Computed values

When a surface Mg atom (bonded to 5 O, and to O of the adsorbate; 0.1 Å above the adsorbate-free surface's top heavy atom) beside intact adsorbed AlMe2(OiPr) on bare MgO (100) substrate (coverage 0.71 per nm²) is calculated with PBEsol ΔSCF on r2SCAN+rVV10 geometries (remark: its lab check passed, but had no case like this), the core-level Mg 2p3/2 binding-energy shift (relative to the substrate's own line) is 0.38 eV.